Calculated properties

crystal; symmetry; case; method; remark; result
baddeleyite (ZrO2); -; Sn_Zr defect, overall spin moment 0 μB when the defect charge is 0, 1 μB when it is -1; HISS + one-dimensional multiphonon theory with HSE06 coupling; "one charge is never the lowest (negative U); from an extrapolated curve; near or past the s-wave limit, so it only shows fast capture; such values missed their lab check badly, and real capture can be far faster"; direct multiphonon-emission cross section for conduction-band electron capture at 300 K, q = 0 4.3e-14 cm²
beta-Ga2O3; -; Mo_Ga defect, 6-coordinate Ga site, mean Ga–O bond length 2.00 Å, spin-only moments 1 μB (charge +2) and 2 μB (charge +1); r²SCAN + one-dimensional multiphonon theory with HSE06 coupling; "from an extrapolated curve; other routes probably dominate; depends on where the coupling is taken; such values missed their lab check badly, and real capture can be far faster"; direct multiphonon-emission cross section for conduction-band electron capture at 300 K, q = +2 1.1e-15 cm²
hexagonal La2O3; P-3m1, no. 164; N_O defect, spin magnetic moments of 0 and 1 μB in charge states +1 and 0, respectively, metastable in charge state 0; DD-r²SCAN + one-dimensional multiphonon theory with HSE06 coupling; "one charge is never the lowest (negative U); from an extrapolated curve; such values missed their lab check badly, and real capture can be far faster"; direct multiphonon-emission cross section for conduction-band electron capture at 300 K, q = +1 2.7e-14 cm²
4H-SiC; -; Mg_Si–Si_C, h site of Si, k site of C, net magnetization 2 μB in the +2 charge state and 1 μB in the +1 charge state, +2 charge state in a metastable structure; HISS + one-dimensional multiphonon theory with HSE06 coupling; "it has rearranged away from the named sites; one charge is never the lowest (negative U); depends on where the coupling is taken; such values missed their lab check badly, and real capture can be far faster"; hole trapping cross-section at 300 K, direct multiphonon mechanism, trap charge +1 before capture 3.2e-18 cm²
anatase TiO2; -; Zn_Ti defect, overall spin moment 1 μB when the defect charge is -1, 0 μB when it is -2; r²SCAN + one-dimensional multiphonon theory with HSE06 coupling; "one charge is never the lowest (negative U); other routes probably dominate; such values missed their lab check badly, and real capture can be far faster"; direct multiphonon-emission cross section for conduction-band electron capture at 300 K, q = -1 4.7e-21 cm²
wurtzite GaN; -; Va_Ga–F_i, overall spin moment 2 μB when the defect charge is 0, 1 μB when it is -1; HISS + one-dimensional multiphonon theory with HSE06 coupling; "the same atoms are lower as another defect; the spin is unsure; from an extrapolated curve; other routes probably dominate; such values missed their lab check badly, and real capture can be far faster"; hole trapping cross-section at 300 K, direct multiphonon mechanism, trap charge -1 before capture 4.6e-20 cm²
diamond cubic Si; -; B_Si–Mn_i, overall spin moment 5 μB when the defect charge is +1, 4 μB when it is 0; HSE06 + one-dimensional multiphonon theory; "from an extrapolated curve; other routes probably dominate; such values missed their lab check badly, and real capture can be far faster"; "direct multiphonon-emission cross section for conduction-band electron capture at 300 K, q = +1 1.1e-16 cm²; direct multiphonon-emission cross section for conduction-band electron capture at 150 K, q = +1 2.6e-17 cm²; direct multiphonon-emission cross section for conduction-band electron capture at 450 K, q = +1 3.9e-16 cm²; electron capture coefficient C_n at 300 K by direct multiphonon capture, initial charge state +1 2.3e-09 cm³/s; thermal activation energy of σ_n near 300 K, electron capture at q = +1 0.07 eV"
α-Al2O3; R-3c; C on O's site next to interstitial H, net spin 0 μB at charge +3 and 1 μB at charge +2, in a metastable form at charge +2; HISS + one-dimensional multiphonon theory with HSE06 coupling; "it has rearranged away from the named sites; one charge is never the lowest (negative U); the carrier changes its orbital on the way; one vibration describes it poorly; other routes probably dominate; the repulsion is overstated; such values missed their lab check badly, and real capture can be far faster"; hole trapping cross-section at 300 K, direct multiphonon mechanism, trap charge +2 before capture 8.1e-23 cm²
B4 ZnO; -; In_Zn–Va_Zn, overall spin moment 2 μB when the defect charge is +1, 1 μB when it is 0; HSE06 + one-dimensional multiphonon theory; "the carrier changes its orbital on the way; such values missed their lab check badly, and real capture can be far faster"; "hole trapping cross-section at 300 K, direct multiphonon mechanism, trap charge 0 before capture 1.1e-14 cm²; hole trapping cross-section at 150 K, direct multiphonon mechanism, trap charge 0 before capture 1.5e-14 cm²; hole trapping cross-section at 450 K, direct multiphonon mechanism, trap charge 0 before capture 8.5e-15 cm²; C_p (300 K, direct multiphonon capture, defect charge q = 0 before capture) 9.4e-08 cm³/s; apparent activation energy E_σ for hole capture at charge 0, from the cross-section near 300 K -0.01 eV"
w-AlN; -; Re_Al defect, spin magnetic moments of 5 and 4 μB in charge states -1 and -2, respectively, metastable in charge state -2; HSE06 + one-dimensional multiphonon theory; such values missed their lab check badly, and real capture can be far faster; "direct multiphonon-emission cross section for conduction-band electron capture at 300 K, q = -1 2.2e-18 cm²; direct multiphonon-emission cross section for conduction-band electron capture at 150 K, q = -1 4.9e-19 cm²; direct multiphonon-emission cross section for conduction-band electron capture at 450 K, q = -1 4.2e-18 cm²; electron capture coefficient C_n at 300 K by direct multiphonon capture, initial charge state -1 4.7e-11 cm³/s; thermal activation energy of σ_n near 300 K, electron capture at q = -1 0.05 eV"
InGaZnO4; P2/m, no. 10; Li_Zn–Sn_Ga, ordered cations, spin moment of 1 μB in the +1 charge state and 0 μB in the 0 charge state; HSE06 + one-dimensional multiphonon theory; "the carrier changes its orbital on the way; from an extrapolated curve; such values missed their lab check badly, and real capture can be far faster"; "hole trapping cross-section at 300 K, direct multiphonon mechanism, trap charge 0 before capture 4.1e-17 cm²; hole trapping cross-section at 150 K, direct multiphonon mechanism, trap charge 0 before capture 3.3e-18 cm²; hole trapping cross-section at 450 K, direct multiphonon mechanism, trap charge 0 before capture 1.3e-16 cm²; C_p (300 K, direct multiphonon capture, defect charge q = 0 before capture) 3.3e-10 cm³/s; apparent activation energy E_σ for hole capture at charge 0, from the cross-section near 300 K 0.08 eV"
m-HfO2; -; In_Hf–Nb_Hf, overall spin moment 0 μB when the defect charge is 0, 1 μB when it is -1; r²SCAN + one-dimensional multiphonon theory with HSE06 coupling; "from an extrapolated curve; such values missed their lab check badly, and real capture can be far faster"; direct multiphonon-emission cross section for conduction-band electron capture at 300 K, q = 0 6.1e-15 cm²
zinc-blende GaP; -; Zr_Ga defect, overall spin moment 1 μB when the defect charge is 0, 2 μB when it is -1; r²SCAN + one-dimensional multiphonon theory with HSE06 coupling; "other routes probably dominate; such values missed their lab check badly, and real capture can be far faster"; direct multiphonon-emission cross section for conduction-band electron capture at 300 K, q = 0 1.9e-16 cm²
ordered Hf0.5Zr0.5O2; Pc, no. 7; Ta_Hf defect, overall spin moment 1 μB when the defect charge is 0, 2 μB when it is -1; HISS + one-dimensional multiphonon theory with HSE06 coupling; such values missed their lab check badly, and real capture can be far faster; direct multiphonon-emission cross section for conduction-band electron capture at 300 K, q = 0 4.5e-15 cm²